Formula  Space group  System  Functional  Remark  Result
H/Si(110) at a coverage of one H on every top-layer Si atom  -  etch step H2O2(g) → H2O (near the surface, with no covalent bond to it) + O (on the site's own Si and its neighbour Si), with the surface's Si-Si parted (the first reaction of H2O2 near the Si-Si back bond of (*Si)(*SiH)2SiF), 1.25 nm² cell  HSE06-D3(BJ)//r2SCAN+rVV10  a structure isn't fully relaxed; its k-points omit Γ, so the gap may be too wide  calculated gap between the highest occupied and lowest unoccupied levels of the thin slab at the TS, including surface states 1.19 eV
ordered AlSb0.125As0.875  F-43m  substitutional Cu on the Al site, an ordered alloy, on the 16e site with 3 As + 1 Sb neighbours at a mean 2.49 Å  DFT (r2SCAN)  this charge state isn't settled  nearest-neighbour Cu–As distance, charge state 0 2.36 Å; off-center displacement of Cu (charge state 0) 0.14 Å
a Ga dangling bond (backed by three N) near the interface of Al2O3 on Al0.25Ga0.75N(0001)  -  0.9 Å into the Al0.25Ga0.75N from interface 1, the Ga face, (0001), of Al0.25Ga0.75N against Al2O3, total charge 0, reaction: Ga-H → bare Ga + H on a nearby anion  r2SCAN + harmonic transition-state theory  one path at one site in one model; only H's modes are counted; no tunnelling; not checked against measurements  hydrogen/deuterium rate ratio of the forward reaction at 125 °C 1.7; hydrogen/deuterium rate ratio of the forward reaction at 400 °C 1.6; hydrogen/deuterium rate ratio of the back reaction at 125 °C 3.3; hydrogen/deuterium rate ratio of the back reaction at 400 °C 2.2
α-In2Se3-type single layer of AlInSeTe2 whose five atomic planes run Te, Al, Se, In, Te from the bottom up  -  the polar form is the one with its fourfold metal below, in the reversed form with its fourfold metal above, on the polar form's lattice  r2SCAN+rVV10  not checked against measurements  Al–Te distance, CN(Al) = 6 2.75 Å; Al–Se distance, CN(Al) = 6 2.82 Å; In–Se distance, CN(In) = 4 2.53 Å; In–Te distance, CN(In) = 4 2.80 Å
borophosphosilicate glass with three B and two P to 14 Si (modelled as Si28B6P4O75)  -  reaction P-O + H2S → P-SH + H-O of one molecule with one P-O bond, at one 1.56 Å bond picked as typical, with the attacked P bonded to 4 O, and the leaving O to 1 P and 1 Si at an angle of 134° to the bond  PBE0-D3(BJ) on r2SCAN+rVV10 geometries  not checked against measurements; the glass is a bond-switching model  energy of the molecular precursor state relative to the gas-phase molecule plus the empty glass 0.55 eV
oxygen interstitial (O_i) in a-InGaZnO4 quenched at a rate of 3 K/ps  -  mean over sites  HSE06 (relaxed in HSE06) + transition-state theory with r2SCAN prefactors  a learned potential made the glass; not checked against measurements; it may sooner change its charge at some sites; a lower hop is often missed  log₁₀(k/s⁻¹) for the lowest-barrier hop of the excess oxide ion, q = -2, 100 °C 2.5; log₁₀(k/s⁻¹) for the lowest-barrier hop of the excess oxide ion, q = -2, 250 °C 5.4; log₁₀(k/s⁻¹) for the lowest-barrier hop of the excess oxide ion, q = -2, 400 °C 7.0
amorphous oxide of Ga and Zn in the atomic ratio 2:1  -  Zn atom (bonded to 4 O at 1.86 to 2.14 Å), defect-free, quenched sample 7  LAK on r2SCAN geometries  such values missed their lab check; a learned potential made the glass  QCC C_Q for Zn-67 -26.7 MHz
a-InGaZnO (In:Ga:Zn = 1:1:4)  -  O atom (bonded to 1 In and 3 Zn; 2.67 Å from the defect) (the higher in coupling of 2 such) at an O vacancy with one H 4.2 Å away (charge -1; as H on metal; the missing O was bonded to 4 Zn; the metals nearest to the vacant site are Zn at 1.5 Å, Zn at 1.7 Å, In at 2.1 Å, Zn at 2.7 Å and Zn at 3.3 Å)  HSE06 on r2SCAN geometries  such values missed their lab check; a learned potential made the glass; it may ionize in a larger cell; metals trap two of the electrons, and in HSE06 such forms are almost never as stable as charge +1  ¹⁷O C_Q 2.73 MHz
Al2O3/GaN(0001)  -  O atom (bonded to 3 Al at 1.84 to 1.95 Å; 2.7 Å from the defect's centre; 3.2 Å into the amorphous Al2O3 from the interface at the Ga face (0001) of GaN) at an O vacancy (charge +2; 1.1 Å into the amorphous Al2O3 from the interface at the Ga face (0001) of GaN) in a stack  HSE06 ΔSCF  atoms' shifts narrowly missed their lab check; one small model of the interface; the glass has partly ordered; includes a wider rearrangement of the stack  O 1s binding energy shift relative to the average inside the defect-free amorphous Al2O3 0.20 eV
[Cd(C6H4O2)(OH)(H2O)]⁻(aq)  -  roughly tetrahedral, singlet, ligand bound by 2 phenolic O; ligand, in any protonation state: catecholate  B3LYP-D4/C-PCM with no outer waters  -  harmonic wavenumber of the highest-frequency mode 3811 cm^-1
layered hexagonal GaN alloyed with Be and Zr (25% and 25% of the cation sublattice, respectively), flat layers imposed  -  stress-free, one quasi-random Ga24Be12Zr12N48 cell  DFT (LDA)  not checked against measurements  energy difference from the wurtzite phase, E − E_wurtzite 212.3 meV per formula unit
cubic La2O3  -  Cu at an interstitial site  hybrid DFT (HSE06)  a lower state may be missing; the carriers may be the host's own; this method missed its lab check on levels  zero-phonon energy for electron capture at a centre of charge +2 3.78 eV; structural relaxation energy after a defect of charge +2 captures an electron 1.18 eV; average phonon energy ⟨ħω⟩ for electron trapping at a defect of charge +2 56 meV; lower bound on the Huang–Rhys factor S for electron capture in charge state +2 20.9; classical barrier for nonradiative electron capture in the +2 charge state 1.43 eV; emission maximum assuming radiative electron capture by a center of charge +2 2.60 eV
interstitial oxygen near the interface between amorphous ZrO2 and the underlying amorphous Al2O3  -  1.5 Å into the amorphous Al2O3 from interface 1, bonded to 1 Al + 3 Zr at charge +2, bonded to 3 Al + 1 Zr at charge -2  TASK  one site in one model; includes a wider rearrangement of the stack; not converged with the cell's size; the same calculation in HSE06 missed its lab check  effective correlation energy U (negative for negative-U behavior), charge state -1 -1.01 eV
the reaction Co(CH2CHCH2)(CO)3* → Co(CH2CHCH2)(CO)2* + CO* on Si-terminated CoSi2(111) precovered with 8.1 H per nm²  -  1.49 nm² cell  r2SCAN+rVV10//rev-vdW-DF2  the same calculation in rev-vdW-DF2 missed its lab check on clean surfaces' barriers; the layer has a lower arrangement that the search missed; any barrier to entering the layer is left out  apparent activation energy relative to the gas-phase reactant -0.95 eV
RhSi  Pnma  Ni at an interstitial site  RPBE on r2SCAN geometries  not checked against measurements  heat of solution of Ni from bulk nickel 1.23 eV
Al2O3(1-102) (α phase, clean surface)  -  etch step *Al + *OH + HF(g) → *Al-F + H2O(g) (HF turning OH into H2O; once the site has reacted with 1 HF), 1.22 nm² cell  rev-vdW-DF2//r2SCAN+rVV10  not checked against measurements; a lower path may exist  activation energy Ea with respect to the adsorbed reactant state 1.00 eV; barrier height relative to the separated reactants -0.33 eV; ΔE‡_rev (adsorbed products → TS) 0.25 eV
Si(NH2)F2-NHSiH3 + HO2⁻ (O-O intact) in aqueous solution, Si-N bond cleavage (silicon nitride cluster model)  -  3 further explicit waters, etchant at 1 mol/L, associative path  LC-ωPBE-D3(BJ)/SMD//B3LYP-D4  this method missed its lab check  Gibbs free energy of the third intermediate (adduct) relative to the separated reactants at 25 °C -43.3 kJ mol⁻¹; Gibbs free energy of the fourth transition state (H transfer) relative to the separated reactants at 25 °C -27.1 kJ mol⁻¹; free energy ΔG of the fourth reaction intermediate referenced to infinitely separated reactants (adduct, 25 °C) -35.1 kJ mol⁻¹; Gibbs energy change from the separated reactants to the fifth transition state (Si–N bond rupture) at 25 °C -5.6 kJ mol⁻¹; free energy of the product complex with respect to the isolated reactants at 25 °C -45.5 kJ mol⁻¹
wurtzite GaN  P63mc  Mn on Ga's site next to Zn on Ga's site, charge +1, spin 1, about Cs symmetry  PBEsol on HSE06 geometries  -  total spin-up minus spin-down population of the Ga atoms 0.12 electrons; total spin-up minus spin-down population of the Mn atoms 1.76 electrons; total spin-up minus spin-down population of the N atoms 0.11 electrons; total spin-up minus spin-down population of the Zn atoms 0.01 electrons
reaction Ru(acac)2(CO)2(g) + AlH(CH3)2(g) → RuAl(s) + 2 CHCCCH(g) + 6 CO(g) + 17/2 H2(g)  -  acac: acetylacetonate  RPBE//rev-vdW-DF2  this method missed its lab check, putting depositions too far uphill  reaction energy without zero-point or thermal corrections 14.79 eV; ΔG at 200 °C with each gas at 1 bar 3.11 eV; ΔG at 300 °C with each gas at 1 bar 1.12 eV; ΔG at 400 °C with each gas at 1 bar -0.88 eV
one Br atom on free-standing graphene with a four-atom hole (one C and its three neighbours) whose 6 rim atoms each carry one H  -  -  RPBE-D3(0) on r2SCAN+rVV10 geometries  r2SCAN+rVV10 missed the one such barrier measured; the atom probably desorbs more easily than it passes; partly strain, at r2SCAN+rVV10's lattice constant  Ea for sheet penetration from the landing site 2.12 eV
O-precovered Ru(0001) (0.25 ML, hcp sites, 2×2)  -  C atom (bonded to H and 2 C, and to Ru of the surface; one of 2 alike) of intact adsorbed Pt(MeCp)Me3, coverage 0.99 per nm²  PBEsol ΔSCF on r2SCAN+rVV10 geometries  its lab check passed, but had no case like this; partly dissociated, with a bond stretched by over 18%  C 1s core-level binding energy (CLBE, Fermi-level reference, aligned to one measured peak) 283.54 eV
short-circuited metal-insulator-metal stack (metal: Mo(110), insulator: wurtzite Al0.67Sc0.33N(0001))  -  8 cation planes thick, ordered alloy with zigzag chains of the rarer cation, bcc Mo strained to fit the film, abrupt single-domain model, with Ru in place of the metal of the electrode's first plane at its top interface, polarized away from the top interface  r2SCAN+rVV10  the same calculation in HSE06 missed its lab check; an electrode reconstructed  electron barrier Φe at the interface with negative bound polarization charge 1.59 eV; φBn at the interface where P points from the film into the electrode 1.36 eV; p-type Schottky barrier with polarisation pointing away from the interface 1.66 eV; hole barrier height for polarization directed toward the interface 1.89 eV
gas-phase ligand-exchange reaction HfH3I + BH3 → HfH4 + BH2I  -  -  collision-limit rate theory on r2SCAN-D4//ωB97X-D3(BJ)  not checked against measurements; no saddle was found, and the real rate may be far lower; the pair may be trapped as a complex  log10 k∞ at 100 °C (upper limit, k∞ in cm³ molecule⁻¹ s⁻¹) -27.7; log10 k∞ at 200 °C (upper limit, k∞ in cm³ molecule⁻¹ s⁻¹) -23.9; log10 k∞ at 300 °C (upper limit, k∞ in cm³ molecule⁻¹ s⁻¹) -21.3; log10 k∞ at 400 °C (upper limit, k∞ in cm³ molecule⁻¹ s⁻¹) -19.6
amorphous oxide of Ga and Zn in the atomic ratio 1:1  -  Ga atom (neighbours O at 1.83, 1.84, 1.86 and 1.95 Å; nearest metal Zn at 2.77 Å; 4.62 Å from the defect) at an O vacancy holding one H (charge 0; as H on metal; the missing O was bonded to 1 Ga and 2 Zn; nearest metals Ga at 1.7 Å, Zn at 2.0 Å, Zn at 2.1 Å, Ga at 2.9 Å and Zn at 3.3 Å)  LAK on r2SCAN geometries  not checked against measurements; a learned potential made the glass; it may ionize in a larger cell; the isotropic part lacks core polarization; this form is never the stable one in HSE06  a_iso for ⁶⁹Ga 79.5 MHz; principal ⁶⁹Ga hyperfine coupling constant of smallest magnitude 77.7 MHz; intermediate-magnitude ⁶⁹Ga A-tensor principal component 78.0 MHz; ⁶⁹Ga hyperfine coupling Azz (largest-magnitude principal value) 83.0 MHz